Computed values

Na2NBr (No. 187) by r2SCAN+D4 (remark: doubtful: it includes the strain energy of another functional's geometry) => formation energy per atom -0.94 eV atom⁻¹
Ti2IrNiSi2 (No. 11), [001] axis strained uniaxially by +1.5% by PBE => total energy per atom referenced to zero strain 2.043 meV per atom, uniaxial stress σ (positive in tension) 3.401 GPa
C15 HfNi2 (Fd-3m) by PBE (remark: doubtful: it includes the strain energy of another functional's geometry) => formation energy per atom -0.47 eV atom⁻¹
KRbFBr (No. 47), at 1 GPa by HSE06@PBE => computed band gap Eg 5.89 eV